Q: What does PBEsol give for Cu3Ag (Pmm2)?
A: The θ$_D$ from the mean sound velocity is 308.7 K.

Q: What does PET-OMat-S (machine-learned potential) give for Ga3 N8 Sc5 (C222, no. 21)?
A: The θ$_D$ from the mean sound velocity is 714.1 K.

Task: estimate the r²SCAN result for Hg1 Mg3 Se4 (Pmm2, no. 25).
Answer: θ$_D$ from the mean sound velocity 214.2 K

Q: What does PET-MAD-S 1.6 (machine-learned potential) give for Al1 Ga4 P3 Sb2 (Imm2, no. 44)?
A: The θ$_D$ from the mean sound velocity is 341.9 K.

Task: estimate the r²SCAN result for Co1 Mn1 Nb1 Pt1 (Pmmm, no. 47) (remark: doubtful).
Answer: θ$_D$ from the mean sound velocity 388.4 K

Q: What does r²SCAN give for In3 La6 P1 Se2 (C2/m, no. 12)?
A: The θ$_D$ from the mean sound velocity is 218.0 K.

Q: What does LDA give for Bi1 Ca2 K2 Sb1 (P4mm, no. 99)?
A: The θ$_D$ from the mean sound velocity is 162.4 K.

Task: estimate the PBEsol result for Al1 Se1 Zr3 (Cmcm, no. 63).
Answer: θ$_D$ from the mean sound velocity 357.1 K

Q: What does PBEsol give for B2 Ga1 Lu1 O6 (R-3, no. 148)?
A: The θ$_D$ from the mean sound velocity is 569.5 K.

Q: What does r²SCAN give for chromium antimonate (CrSbO$_4$) (Cmmm, no. 65)?
A: The θ$_D$ from the mean sound velocity is 665.8 K.

Task: estimate the SevenNet-l3i5 (machine-learned potential) result for As1 Cr1 S2 (C2/m, no. 12) (remark: doubtful: it relaxed to a cell whose proportions differ from the given one's by over 8%).
Answer: θ$_D$ from the mean sound velocity 335.7 K

Task: estimate the r²SCAN result for Sr2CaRhS6 (P21/c).
Answer: θ$_D$ from the mean sound velocity 291.5 K

Q: What does r²SCAN give for Ag1 Ca1 La1 S1 Se2 (Cmcm, no. 63)?
A: The θ$_D$ from the mean sound velocity is 198.9 K.

Task: estimate the PET-MAD-S 1.6 (machine-learned potential) result for As1 Ca1 Cu1 (I4$_1$md, no. 109).
Answer: θ$_D$ from the mean sound velocity 328.0 K

Task: estimate the PBEsol result for Ac1 Li2 Na1 P2 (P-3m1, no. 164).
Answer: θ$_D$ from the mean sound velocity 369.5 K

Q: What does r²SCAN give for Cs2 S4 Sr1 Zn2 (C2/m, no. 12)?
A: The θ$_D$ from the mean sound velocity is 227.5 K.